Calculated properties

H loss from adsorbed N2H4 to give NH2NH* and H* on Ru(10-15) after preadsorption of 1.8 C5H5 per nm², supercell area of 1.69 nm² by rev-vdW-DF2 (remark: this method missed its lab check on clean surfaces' barriers; any barrier to entering the layer is left out) → energy of the transition state relative to the gas-phase reactant -1.09 eV
reaction Co(acac)3* → Co(CH3C(O)CHC(CH2)O)(acac)2* + H* on Co/Si-terminated CoSi(100) precovered with 1.9 N(CH3)2 per nm², 1.56 nm² cell, acac: acetylacetonate by optB88-vdW//rev-vdW-DF2 (remark: the same calculation in rev-vdW-DF2 missed its lab check on clean surfaces' barriers; any barrier to entering the layer is left out) → energy of the transition state relative to the gas-phase reactant -0.77 eV
the reaction NbBr5* → NbBr4* + Br* on Si-terminated NbSi2(10-12) precovered with 7.8 Cl per nm², 1.53 nm² cell by optB88-vdW//rev-vdW-DF2 (remark: the same calculation in rev-vdW-DF2 missed its lab check on clean surfaces' barriers; the layer has a lower arrangement that the search missed; the surface itself rearranges; the layer rearranges into a higher form than its reference, and a lower one may exist; any barrier to entering the layer is left out) → energy of the transition state relative to the gas-phase reactant -0.09 eV
loss of one O atom from adsorbed HCHO to the Ir(111) surface, leaving CH2* and O*, at a chlorine precoverage of 7.8 atoms per nm², supercell area of 1.03 nm² by optB88-vdW//rev-vdW-DF2 (remark: the same calculation in rev-vdW-DF2 missed its lab check on clean surfaces' barriers; the barrier may be too high, as the path starts above the reactants' lowest state; the search may have missed a lower arrangement of the layer; a lower path, on which other bonds change too, may exist) → energy of the transition state relative to the gas-phase reactant 1.82 eV, energy of the transition state less that on the clean surface, both relative to the gas 1.90 eV